Simulation summary

InAlP2 (space group P3m1) (-0.8% biaxial strain in the (0001) plane) was studied in MACE-MPA-0 (machine-learned potential), where its energy relative to the unstrained cell equals 1.647 meV/atom and its mean in-plane stress, positive in tension equals -1.411 GPa.
NbTaMo2 (space group Fm-3m, #225) was studied in LAK, where its volume equals 17.4 Å³/atom.
Within PBE, zincblende ZnTe (uniaxially strained by +3% along [111]) is found to have an energy relative to the unstrained cell of 5.524 meV/atom and a uniaxial stress, positive in tension of 2.164 GPa.
zinc-blende ZnSe (space group F-43m) (+3% biaxial strain in the (110) plane) was studied in Stillinger-Weber (force field), where its energy relative to the unstrained cell equals 13.70 meV/atom and its mean in-plane stress, positive in tension equals 3.267 GPa.